a wurtzite Al0.67Sc0.33N(0001) thin-film capacitor with its top and bottom Pt(111) electrodes shorted together (8 cation planes thick, ordered alloy with zigzag chains of the rarer cation, fcc Pt strained to fit the film, abrupt single-domain model, polarized from bottom to top, with one N vacancy in the layer of cation plane 7 from the bottom, one per 55 Å², neutral cell, planes counted from the interface that the polarization points away from) was studied in r2SCAN+rVV10 (remark: not checked against measurements), where its defect-induced band shift relative to the Fermi level in cation plane 1 equals -0.09 eV, its defect-induced band shift relative to the Fermi level in cation plane 2 equals -0.18 eV, its defect-induced band shift relative to the Fermi level in cation plane 3 equals -0.30 eV, its defect-induced band shift relative to the Fermi level in cation plane 4 equals -0.44 eV, its defect-induced band shift relative to the Fermi level in cation plane 5 equals -0.55 eV and its defect-induced band shift relative to the Fermi level in cation plane 6 equals -0.59 eV. Within r2SCAN+rVV10, an orthorhombic (Pca2_1) Hf0.5Zr0.5O2(001) ferroelectric capacitor with Mo(110) electrodes at zero bias (8 cation planes thick, ordered alloy, bcc Mo strained to fit the film, abrupt single-domain model, polarization counted from cubic fluorite, polarized from bottom to top, one added H atom between cation planes 4 and 5 from the bottom, one per 79 Å², neutral cell, planes counted from the interface the polarization points away from) (remark: not checked against measurements) is found to have a defect-induced band shift relative to the Fermi level in cation plane 1 of -0.07 eV, a defect-induced band shift relative to the Fermi level in cation plane 2 of -0.19 eV, a defect-induced band shift relative to the Fermi level in cation plane 3 of -0.29 eV, a defect-induced band shift relative to the Fermi level in cation plane 4 of -0.37 eV, a defect-induced band shift relative to the Fermi level in cation plane 5 of -0.30 eV and a defect-induced band shift relative to the Fermi level in cation plane 6 of -0.16 eV.